Computed values

the Nd3Au3Sb4(321) surface [I-43d] was studied in r²SCAN+rVV10 (remark: may be polar), where its E_surf equals 1.22 J m-2.
Within HSE06, BaPbTi2O6 [Amm2] is found to have a calculated band gap Eg of 3.19 eV.
Within band alignment in G0W0 (on r²SCAN's bands), the InSbSe3(010) surface [Cmc2_1] is found to have an ionization energy (G0W0) of 5.90 eV and a G0W0 electron affinity of the most stable surface of 5.31 eV.
Within r²SCAN, from the Fermi surface, Li2MgAl5 [I4/mmm] is found to have a mean free-carrier plasma frequency ωpl of 7.79 eV.
Within PBEsol, Ag16Mg7TeO32 [I-4] is found to have a volume per atom of 11.5 Å^3/atom.
SrTa2O6 [Pnma] was studied in the study of doping limits (r²SCAN, against HSE06's band edges), where its EC − EF at the n-type doping limit equals -0.50 eV, its p-type Fermi-level pinning energy above the valence-band maximum equals 1.63 eV and its doping limit (lesser of n-type and p-type) equals -0.50 eV.
Within r²SCAN+rVV10, Ba2Ni2Si [R-3m] is found to have a shear modulus μ of 15 GPa and an elastic modulus (E) of 38 GPa.
Hg3CdTe4 [P-43m] was studied in HSEsol, where its total magnetic moment per atom equals 0.00 μB per atom.